First-principles data

We ran HSE06+D3 on C12H10P2Te2 (space group P1, #1) and found that its crystallographic density Dx is 2.151 g/cc, its mean nearest-neighbour distance is 1.298 Å, its length of lattice vector a is 4.758 Å, its cell parameter along the b axis is 9.014 Å, its lattice constant c is 9.831 Å and its avg. 1NN shell distance (P site) is 1.542 Å. We ran Stillinger-Weber (force field) on Hg4SeSTe2 (space group I-4, #82) and found that its average volume per atom is 29.9 Å³/atom. We ran DFT-LDA on Sn2GePb (space group I-42d, #122) (+1.5% [001] uniaxial strain) and found that its electronic density of states near the Fermi level (within about 0.2 eV) is 0.135 states/eV per atom. When Co3Mo2Si4 (space group Imm2, #44) (biaxially strained by +3.6% in the (001) plane) is calculated with r2SCAN meta-GGA, the length of lattice vector a is 3.985 Å, the cell parameter along the b axis is 12.01 Å, the lattice constant c is 5.314 Å, the crystallographic density Dx is 6.282 g/cc, the mean nearest-neighbour distance is 2.384 Å and the smallest first-neighbour distance of molybdenum is 2.388 Å.